Relaxed structures from a DFT study of these cases:
- a (001) superlattice of rock-salt MgO and BeO; 5 and 1 cation planes in turn, stress-free
- wurtzite BeO; stress-free

They can include metastable forms, forms that only their symmetry keeps from distorting, and reference structures, such as a clean host or a free molecule. Many lattices were held, and may come from another functional. Learned potentials proposed many of the starting structures, and made any amorphous part.

A crystal, started in the rock salt structure (BeMg5O6), loosely relaxed in PBEsol with the lattice free:
{"group": "Pmc2_1", "cell": {"a": 12.125, "b": 4.237, "c": 4.241}, "sites": [["Be", "2b", 0.5, 0.3347, 0.9339], ["Mg", "2a", 0, 0.2496, 0.5015], ["Mg", "4c", 0.1734, 0.2512, 0.0013], ["Mg", "4c", 0.3437, 0.2414, 0.4979], ["O", "2a", 0, 0.2503, 0.0015], ["O", "2b", 0.5, 0.3089, 0.5613], ["O", "4c", 0.1725, 0.2497, 0.5016], ["O", "4c", 0.3484, 0.2468, 0.005]]}

A crystal, started in the rock salt structure (BeMg5O6), relaxed in PBEsol with the lattice free:
{"group": "P2_1", "cell": {"a": 4.226, "b": 4.232, "c": 12.239, "beta": 90.43}, "sites": [["Be", "2a", 0.159, 0.9269, 0.0149], ["Mg", "2a", 0.2451, 0.9979, 0.3287], ["Mg", "2a", 0.2501, 0.4923, 0.1581], ["Mg", "2a", 0.2504, 0.4989, 0.5], ["Mg", "2a", 0.2526, 0.9996, 0.6722], ["Mg", "2a", 0.2664, 0.4998, 0.8425], ["O", "2a", 0.1921, 0.5585, 0.0003], ["O", "2a", 0.2463, 0.9998, 0.1502], ["O", "2a", 0.2467, 0.4983, 0.3287], ["O", "2a", 0.2497, 0.9989, 0.4998], ["O", "2a", 0.2542, 0.4998, 0.6714], ["O", "2a", 0.2585, 0.0038, 0.8408]]}
